{"compound": "tetragonal PtCdZn2", "space_group": "I4/mmm", "method": "r2SCAN meta-GGA", "density [g/cm^3]": 11.73, "energy above the convex hull of competing phases [meV atom⁻¹]": 97, "cohesive energy (E_coh) [eV atom⁻¹]": 2.73, "N(EF) [per eV per atom]": 0.31}
{"compound": "TiNi2Pt10Zn3", "space_group": "P4/mmm", "method": "r2SCAN meta-GGA", "density [g/cm^3]": 16.84, "energy above the convex hull of competing phases [meV atom⁻¹]": 19, "cohesive energy (E_coh) [eV atom⁻¹]": 5.22, "N(EF) [per eV per atom]": 0.64}
{"compound": "SmCoO3", "space_group": "R-3c", "system": "no spin", "method": "r2SCAN+U", "density [g/cm^3]": 8.16, "measured": "SmCoO3 (perovskite, Pnma): density = 8.04 g/cm³ (from unit-cell volume)"}
{"compound": "InN", "space_group": "Pm-3n", "method": "r2SCAN+rVV10", "density [g/cm^3]": 5.64, "energy above the convex hull of competing phases [meV atom⁻¹]": 173, "cohesive energy (E_coh) [eV atom⁻¹]": 3.70, "measured": "InN (P63mc): cohesive energy = 3.86 eV per atom (heats of formation); InN (wurtzite, P63mc): density = 6.78 g/cm³"}